Calculated properties

The reaction Al-O + H2O → Al-OH + H-O of one molecule with one Al-O bond in amorphous Zr2Al2O7 (at one 1.81 Å bond picked for a low transition state, with the attacked Al bonded to 5 O, and the leaving O to 1 Al and 2 Zr at angles of 101° and 125° to the bond, with the molecule beside it, before it reacts) was studied in r²SCAN+rVV10 (remark: a learned potential made the glass; other bonds change too), where its distance from the attacked Al to the leaving O equals 1.83 Å, its distance from the attacked Al to the molecule's O equals 2.02 Å, its distance from the molecule's O to the transferred H equals 0.99 Å and its distance from the leaving O to the transferred H equals 2.23 Å. Within r²SCAN+rVV10, the reaction Al-O + H2O → Al-OH + H-O of one molecule with one Al-O bond in HfAl₂O₅ glass (at one 1.77 Å bond picked as typical, with the attacked Al bonded to 4 O, and the leaving O to 2 Al and 1 Hf at angles of 113° and 142° to the bond, at the transition state) (remark: a learned potential made the glass; other bonds change too; the attacked bond doesn't fully break; a higher saddle may lie on the way) is found to have a distance from the attacked Al to the leaving O of 1.87 Å, a distance from the attacked Al to the molecule's O of 2.28 Å, a distance from the molecule's O to the transferred H of 1.29 Å and a distance from the leaving O to the transferred H of 1.12 Å. The reaction Al-O + H2O → Al-OH + H-O of one molecule with one Al-O bond in Al₃O₃N glass (at one 1.84 Å bond picked as typical, with the attacked Al bonded to 3 O and 1 N, and the leaving O to 3 Al at angles of 112° and 141° to the bond, in the product) was studied in r²SCAN+rVV10 (remark: a learned potential made the glass; other bonds change too; the molecule falls apart with no barrier), where its distance from the attacked Al to the leaving O equals 3.06 Å, its distance from the attacked Al to the molecule's O equals 1.85 Å, its distance from the molecule's O to the transferred H equals 1.53 Å and its distance from the leaving O to the transferred H equals 0.99 Å. The reaction Al-O + H2O → Al-OH + H-O of one molecule with one Al-O bond in amorphous MgAl2O4 (at one 1.83 Å bond picked for a low transition state, with the attacked Al bonded to 4 O, and the leaving O to 3 Al at angles of 112° and 131° to the bond, in the product) was studied in r²SCAN+rVV10 (remark: a learned potential made the glass; other bonds change too), where its distance from the attacked Al to the leaving O equals 3.13 Å, its distance from the attacked Al to the molecule's O equals 1.98 Å, its distance from the molecule's O to the transferred H equals 1.47 Å and its distance from the leaving O to the transferred H equals 1.00 Å. The reaction Al-O + HBr → Al-Br + H-O of one molecule with one Al-O bond in Al₂O₃ glass (product of attack at the Al of one AlO4 unit, on a typical 1.74 Å bond whose leaving O was shared by 3 Al at 114° and 116° to it) was studied in r²SCAN+rVV10 (remark: a learned potential made the glass; other bonds change too; the attacked bond doesn't fully break), where its distance from the attacked Al to the leaving O equals 1.86 Å, its distance from the attacked Al to the molecule's Br equals 2.46 Å, its distance from the molecule's Br to the transferred H equals 4.50 Å and its distance from the leaving O to the transferred H equals 0.98 Å.